DFT results

Sr3Se2S in P-3m1 by r²SCAN+rVV10 -> formation energy -2.42 eV per atom
BaAsF7 in P-1 by DFT-r2SCAN -> formation energy -3.01 eV per atom
MoS2 in P-6m2 by r²SCAN+rVV10 -> formation energy -0.98 eV per atom [measured: MoS2 (P63/mmc): formation enthalpy = -275.31 kJ/mol (298 K)]
Sc2GeO5 in C2/c by DFT-r2SCAN -> formation energy -3.07 eV per atom
VMn2S6 in C2/m by r²SCAN+rVV10 -> formation energy -0.85 eV per atom
Na2TiGeO5 in P4/nmm by DFT-r2SCAN -> formation energy -2.44 eV per atom
ZrO5S in Pnma by DFT-r2SCAN -> formation energy -2.40 eV per atom
V2MgO6 in C2/m by DFT-r2SCAN -> formation energy -2.66 eV per atom [measured: formation enthalpy = -2202 kJ/mol (298 K)]
Gd4GeO8 in Pnma by DFT-r2SCAN -> formation energy -3.35 eV per atom
Ti3O2 in R-3c by DFT-r2SCAN -> formation energy -2.26 eV per atom
Sn2Rh3Sc2 in R3m by DFT-r2SCAN -> formation energy -0.96 eV per atom
FeTiF6 in P-1 by r²SCAN+U -> formation energy -3.24 eV per atom